Computed values

Crystal & Space group & Case & Functional & Remark & Result \\
\hline
CdBr2 & - & sheet, +1% uniaxial strain in its plane, at right angles to a shortest lattice vector & PBEsol & - & electron affinity χ 3.87 eV \\
β-BiFeO3 & Pnma & at 2 GPa & HSE06 & not the ground state & calculated energy band gap 1.98 eV \\